Calculated properties

We ran r²SCAN with semicore states on an O atom (bonded to 2 In and 2 Ga at 1.86 to 2.32 Å) in amorphous In-Ga oxide (In:Ga = 1:2) (defect-free, quenched sample 5) (remark: such values missed their lab check; a learned potential made the glass) and found that its C_Q(¹⁷O) is 2.07 MHz.

When the etch step (*NH)2(*O)SiF + HF(g) + HF(g) → (*NH)(*O)SiF2 + *NH2 + HF(g) (HF breaking the Si-N back bond, with a second HF as the proton's relay) on amorphous Si<sub>2</sub>N<sub>2</sub>O with surface concentrations [NH<sub>2</sub>] = 1.7 nm⁻², [OH] = 3.4 nm⁻² and [NH] = 3.4 nm⁻² (before its 1.71 Å bond breaks, the reacting Si has bonded neighbors F at 1.59 Å, O at 1.64 Å and N at 1.69 and 1.71 Å, simulation cell area 1.18 nm²) is calculated with r²SCAN+rVV10 (remark: its edge-sharing tetrahedra may be unusually reactive; one patch of a glass that a learned potential made; one site of one small amorphous model; the surface is metastable, as it has a lower form), the zero-point vibrational energy (ZPVE) correction to the reaction energy, with reactants and products at infinite separation is 0.11 eV.

We ran optB88-vdW//rev-vdW-DF2 on the reaction SiH2I2* → SiH2I* + I* on Si-terminated IrSi(011) (axes b < a < c) precovered with 5.1 F per nm² (1.57 nm² cell) (remark: not checked against measurements; it may split as it lands; a bond is so stretched that an adsorbate may be little more than its pieces; an adsorbed state may be short-lived) and found that its energy of reaction with all species adsorbed separately is -1.66 eV.

We ran RPBE//r²SCAN+rVV10 on the reaction NH3(g) + C2H5* → NH2* + C2H6(g) (exchange with a surface group; the molecule's H atom bonds to the surface group's C atom, and the rest of the molecule stays on the surface) at a surface Ga atom on otherwise adsorbate-free GaN(11-20) surface (N-H at a neighbouring site, 1.14 nm² periodic surface cell) (remark: not checked against measurements) and found that its adsorption energy of the reactant before it reacts (negative values mean binding) is -1.22 eV, its net reaction energy including product desorption, from separated reactants to separated products is 0.09 eV, its energy of reaction from isolated reactants to isolated products, at the best site identified is -0.69 eV, its reaction energy from separated reactants to adsorbed products, before desorption is 0.35 eV and its desorption energy of the gas-phase product is -0.26 eV.

We ran RPBE//rev-vdW-DF2 on HI* → H* + I* on (CH<sub>3</sub>)<sub>3</sub>CN-precovered Mo(110) (2.9 (CH<sub>3</sub>)<sub>3</sub>CN/nm²) (surface cell area 1.75 nm²) (remark: any barrier to entering the layer is left out; the saddle is mainly another motion than the bond's breaking) and found that its E<sub>TS</sub> − E(gas-phase reactant) is 0.52 eV.

We ran harmonic transition-state theory on RPBE//rev-vdW-DF2 on the elementary step CH<sub>3</sub>CHCH* + * → CH<sub>3</sub>CCH* + H* on Rh(100) and found that its log10 of the forward rate constant in s⁻¹ at 200 °C is 12.6, its log10 of the forward rate constant in s⁻¹ at 300 °C is 12.7, its log10 of the forward rate constant in s⁻¹ at 400 °C is 12.8 and its log10 of the reverse rate constant in s⁻¹ at 300 °C, per site at unit coverages is 5.7.

When the band of the Mo-O stretch of O bonded to two Hf and Mo (mixed with the symmetric Hf-O stretch of O bonded to two Hf and Mo; one mode per cell) at the reacting site before the step O-MoF5* + H2O → O-MoF4(OH)* + HF (earlier: MoF6 binds at O-H and loses F as HF) on hydroxylated m-HfO<sub>2</sub>(-111) (2.3 terminal OH and 2.3 μ-OH per nm²) (cell area 1.3 nm²) is calculated with rev-vdW-DF2 (remark: not checked against measurements; other bonds also changed, which the equation doesn't show), the surface-normal component of the infrared intensity per cell is 150 km/mol.

When a single Au adatom on monolayer h-BN is calculated with HSE06//r²SCAN+rVV10 (remark: the same calculation in r2SCAN+rVV10 missed its lab check on barriers), the lowest hopping diffusion barrier is 0.016 eV.

We ran ωB97M-V//r²SCAN+rVV10 on the reaction AsH2C(CH3)3(g) → AsHC(CH3)3* + H* (dissociative adsorption; AsHC(CH3)3 goes to the Al atom and H to the Sb atom) at two bonded surface atoms (bare Al and bare Sb) on clean AlSb(110) (1.61 nm² cell) (remark: r2SCAN+rVV10 missed its lab check on barriers) and found that its E<sub>a</sub> from the adsorbed state is 1.58 eV, its transition-state energy relative to the separated reactants is 0.37 eV and its activation energy of the reverse reaction is 1.03 eV.

When a shorted capacitor of wurtzite Zn0.67Mg0.33O (0001) between Zr(0001) electrodes (8 cation planes thick, ordered alloy with zigzag chains of the rarer cation, hcp Zr strained to fit the film, single domain) is calculated with LDA on r²SCAN+rVV10 geometries (remark: the same calculation in r2SCAN+rVV10 missed its lab check; an interface reacted; carriers spilled into the film in r2SCAN+rVV10, so barriers and fields reflect a pinned band edge, not the interface; includes any change in the interface's bonding), the electron barrier with polarization pointing away from the electrode minus that with it pointing toward the electrode is -0.71 eV.

We ran HSE06 on Li on Hf's site in HfZrO4 (P21) (an ordered alloy, with the pure elements as reservoirs) (remark: a hybrid suits this metal reservoir poorly; not checked against measurements) and found that its defect formation energy at mid-gap is 6.73 eV, its thermodynamically stable charge state at E<sub>F</sub> = E<sub>VBM</sub> + E<sub>g</sub>/2 is -3 e, its formation energy (charge +1, Fermi level at VBM) is 9.66 eV, its formation energy (charge 0, Fermi level at VBM) is 10.70 eV, its formation energy (charge -1, Fermi level at VBM) is 11.89 eV and its formation energy (charge -3, Fermi level at VBM) is 15.33 eV.

When rhombohedral InGaZnO<sub>4</sub> (R3m) with Re substituting for 11.1% of the In (1.4×10²¹ dopants per cm³) (periodically doped crystal, Ga and Zn segregated by layer, neutral dopants, cell held at the pristine r2SCAN size and shape, no spin-orbit interaction) is calculated with TASK on r²SCAN geometries (remark: the same calculation in HSE06 missed its lab check), the Burstein–Moss shift of the undoped host at the same electron concentration in the rigid-band approximation is 1.265 eV, the optical mass for the same number of electrons added to the frozen bands of the undoped host is 0.476 m_e and the unscreened plasma frequency ħω_p (rigid-band model of the undoped host, same electron density) is 1.99 eV.

We ran RPBE//r²SCAN+rVV10 on the ligand transfer F* + SiHCl(CH3)2 → Cl* + SiHF(CH3)2, which hands Cl to a top Li atom (originally bonded to 5 F) on (100) LiF surface (1.18 nm² surface cell) (remark: r2SCAN+rVV10 missed its lab check on barriers; the saddle covers only part of the step) and found that its E<sub>a</sub> from the adsorbed state is 1.16 eV, its transition-state energy relative to the separated reactants is 1.38 eV and its E<sub>TS</sub> − E<sub>products</sub>(ads) is 0.31 eV.

We ran r²SCAN on an In atom (bonded to 4 O; to 6 O without the defect; 2.64 Å from the defect) at an O vacancy (charge +2; the missing O was bonded to 3 In and 1 Zn; nearest metals Zn at 2.1 Å, In at 2.2 Å, In at 2.4 Å, In at 2.6 Å and In at 3.5 Å) in non-crystalline In–Ga–Zn oxide with [In]:[Ga]:[Zn] = 2:1:3 (remark: such values missed their lab check, which had only other elements; a learned potential made the glass; includes a lasting rearrangement of the glass) and found that its C_Q(¹¹⁵In) is -127 MHz and its electric-field-gradient (EFG) asymmetry η is 0.58.

When gaseous MgCp(SiMe3) (name: (cyclopentadienyl)(trimethylsilyl)magnesium) is calculated with binary-encounter-Bethe (BEB) theory on Hartree-Fock orbitals with an ωB97M-V threshold (remark: not checked against measurements), the total electron-impact ionization cross section at 70 eV is 26.1 Å², the total electron-impact ionization cross section at 100 eV is 24.9 Å², the total electron-impact ionization cross section at 200 eV is 19.1 Å², the total electron-impact ionization cross section at 500 eV is 11.0 Å² and the total electron-impact ionization cross section at 1000 eV is 6.58 Å².

When F⁻-assisted hydrolysis of the Si–O bond in Si(OSiH<sub>3</sub>)<sub>3</sub>-OH (SiO<sub>2</sub> cluster model) in aqueous solution (3 additional explicit waters, etchant concentration 1 mol/L, associative mechanism, alternative to the lowest-energy path located) is calculated with LC-ωPBE-D3(BJ)/SMD//B3LYP-D4 (remark: this method missed its lab check), the overall free-energy barrier ΔG‡ (25 °C, largest climb from the reactants or any earlier minimum) is 74.5 kJ mol⁻¹.

We ran r²SCAN on r²SCAN+rVV10 geometries on a free-standing (-201) film of 6 cation layers cut from θ (C2/m) Al2O3 (indexed on a 11.8 × 2.9 × 5.6 Å cell, 2×1 cell, with 2 H2O taken up on each face per 41 Å² cell) (remark: the same calculation in r2SCAN+rVV10 missed its lab check) and found that its specific surface energy (mean of both faces, relative to the crystal and free H2O at 0 K) is -0.09 J/m^2 and its [E(slab + n H<sub>2</sub>O) − E(bare slab) − n E(H<sub>2</sub>O)]/n is -1.936 eV.

When SiH2Cl2 adsorbed on Si-terminated PtSi(011) (axes b < a < c) precovered with 3.8 CH3 per nm² (surface cell area 1.58 nm²) is calculated with rev-vdW-DF2, the Cl–Si bond distance in the adsorbate is 2.07 Å and the Si–H bond distance in the adsorbate is 1.48 Å.

When Sr-doped polar orthorhombic Hf<sub>0.5</sub>Zr<sub>0.5</sub>O<sub>2</sub> (Pca2₁) with Sr on 3.12% of cation sites and charge-compensating vacancies on 1.56% of O sites ((111) film, 0% biaxial strain, one Zr<sub>16</sub>Hf<sub>15</sub>SrO<sub>63</sub> SQS, lowest-barrier unconstrained switching path found, 32 f.u.) is calculated with r²SCAN+rVV10 (remark: not checked against measurements), the polarization switching barrier is 47.3 meV per formula unit.

When an O atom (bonded to 1 Ga and 2 Zn; 3.18 Å from the defect) at an O vacancy holding two H (charge +2; as one H on metal and a hydroxyl; the missing O was bonded to 2 Ga and 1 Zn; nearest metals Zn at 1.7 Å, Ga at 1.8 Å, Ga at 3.1 Å, Ga at 3.3 Å and Ga at 3.3 Å) in amorphous oxide of Ga and Zn in the atomic ratio 2:1 is calculated with LAK on r²SCAN geometries (remark: such values missed their lab check; a learned potential made the glass; includes a lasting rearrangement of the glass), the C_Q(¹⁷O) is -3.34 MHz.

We ran r²SCAN+rVV10 on a Pt self-adatom on Pt(111) in the presence of 0.25 ML S (remark: the program warned about an electronic state; the added element's arrangement is assumed) and found that its nearest-neighbour distance to S at the preferred adsorption site is 2.26 Å, its adatom height at the lowest-energy site, relative to the outermost atom of the clean surface is 0.47 Å, its q<sub>Bader</sub> at the most stable adsorption site is 0.10 e and its abs(m<sub>s</sub>) of the adatom from Hirshfeld partitioning, lowest-energy adsorption site is 0.00 μ_B.

We ran B3LYP-D4/C-PCM with no outer waters on aqueous [Hg(NH2OH)2(H2O)3]²⁺ (distorted square pyramidal, singlet, ligand bound by 2 amine N, protonated at O on N ×2; ligand, in any protonation state: hydroxylamine) and found that its largest harmonic vibrational wave number ν̃ is 3844 cm-1.

When the third transition state in the aqueous cleavage of the B-N bond of B(NH2)2-NHB(NH2)2 (a cluster model of boron nitride) by HF (3 further explicit waters, etchant at 1 mol/L, associative path; at this point: H transfer) is calculated with ωB97M-V/SMD//B3LYP-D4, the Wiberg bond order between the central B and the leaving N is 0.64, the IAO net charge q(B) of the central atom is 0.86 e and the intrinsic atomic orbital (IAO) charge of the departing nitrogen is -0.71 e.

When Au migration by the interstitial mechanism in V2AlC (P63/mmc) is calculated with r²SCAN (remark: not checked against measurements), the activation energy for migration within the (001) plane is 0.31 eV, the upper bound on the barrier to 3D long-range migration, E<sub>m</sub> is 8.52 eV and the dissolution energy of Au at the rate-limiting saddle point (reference: bulk gold) is 3.38 eV.

We ran r²SCAN on an O atom (bonded to 3 In; 2.94 Å from the defect) at an O vacancy holding two H (charge +2; as one H on metal and a hydroxyl; the missing O was bonded to 2 In and 2 Ga; nearest metals Ga at 1.7 Å, In at 2.3 Å, In at 2.4 Å, Ga at 2.6 Å and In at 3.5 Å) in non-crystalline In–Ga–Zn oxide with [In]:[Ga]:[Zn] = 3:2:1 (remark: not checked against measurements; a learned potential made the glass; without the cell's charged background, about 0.2 eV higher per unit of positive charge; with the core hole its sign may differ) and found that its initial-state contribution to the O 1s binding energy shift from the average over O atoms in the defect-free film is -0.01 eV and its initial-state chemical shift of the O 1s XPS binding energy from the same atom's defect-free value is 0.20 eV.

When the reaction In (adatom) + As (top layer) → In (top layer) + As (adatom) (an adatom's exchange into the top layer) on clean Si(001)-2x1, As top layer (2.36 nm² surface cell) is calculated with rev-vdW-DF2//r²SCAN+rVV10 (remark: not checked against measurements; a higher saddle may lie on the way), the ΔE‡ is 1.40 eV and the activation energy of the reverse reaction is 0.54 eV.

When C migration by the interstitial mechanism in Ni (Fm-3m) (path: the lowest for long-range travel) is calculated with PBEsol (remark: the same calculation in RPBE missed its lab check), the activation volume for migration (positive when the barrier increases with pressure) is 2.6 Å³, the rate of change of the diffusion barrier with equibiaxial tensile strain in the (111) plane, lowest value over orientations is -63 meV/%, the maximum ∂E<sub>m</sub>/∂ε<sub>biax</sub> over orientations, (111) plane, tensile strain positive is -48 meV/% and the dE_m/dε (uniaxial stress ∥ [100], tensile ε > 0) is -10 meV/%.

We ran optB86b-vdW on r²SCAN geometries on zinc diffusion via vacancies in NiSi<sub>2</sub> (Fm-3m) (replacing silicon, with a silicon-site vacancy as its partner) (remark: not checked against measurements) and found that its E<sub>b</sub>(solute–vacancy), with E<sub>b</sub> > 0 for attraction is -0.18 eV.

We ran r²SCAN with a full core hole on an O atom (neighbours Ga at 1.88 Å (which has 4 O), Zn at 1.94 Å (4 O), Zn at 2.00 Å (4 O), Zn at 2.01 Å (4 O)) in amorphous oxide of Ga and Zn in the atomic ratio 1:5 (quenched structure 7, no defects, broadening of 1 eV, energy axis shifted so the ZnO peak matches experiment) (remark: not checked against measurements; a learned potential made the glass) and found that its oxygen K-shell absorption cross-section σ at the spectrum's only peak is 1.40 Mb.

We ran r²SCAN+rVV10 on layered hexagonal (held flat) AlN with Mg on 25% of the cation sites and Zr on 25% of the cation sites, with the dopants filling adjacent basal planes in turn (supercell of Al<sub>24</sub>Mg<sub>12</sub>Zr<sub>12</sub>N<sub>48</sub>, σ<sub>ij</sub> = 0 for all components) (remark: not checked against measurements) and found that its energy referenced to the wurtzite polymorph is 22.7 meV per formula unit.

We ran binary-encounter-Bethe (BEB) theory on G0W0 levels//ωB97X-D3(BJ) on gaseous TiCp2Cl2 (name: dichlorobis(cyclopentadienyl)titanium) (remark: not checked against measurements) and found that its total electron-impact ionization cross section at 10 eV is 0.589 Å², its total electron-impact ionization cross section at 12 eV is 2.61 Å², its total electron-impact ionization cross section at 15 eV is 6.89 Å², its total electron-impact ionization cross section at 20 eV is 14.5 Å², its total electron-impact ionization cross section at 30 eV is 25.3 Å² and its total electron-impact ionization cross section at 50 eV is 33.6 Å².

When the band of the rock of NH2 bonded to Si (3 modes per cell) at the reacting site before the step N-H* + Si(nPr)(OMe)3 → N-Si(nPr)(OMe)2* + MeOH on β-Si<sub>3</sub>N<sub>4</sub>(0001) functionalized with NH<sub>2</sub> at 6.0/nm² and NH at 6.0/nm² (cell area 1.5 nm²) is calculated with rev-vdW-DF2 (remark: not checked against measurements), the surface-normal component of the infrared intensity per cell is 3.6 km/mol.